We ran ωB97M-V/SMD//B3LYP-D4 with no outer waters on [SrF(H2O)7]⁺ dissolved in water (distorted square antiprismatic, singlet) and found that its bond order between strontium and fluorine from Wiberg analysis is 0.06, its Sr–Ow Wiberg bond index (min) is 0.03 and its maximum Sr–OH₂ Wiberg bond index is 0.05.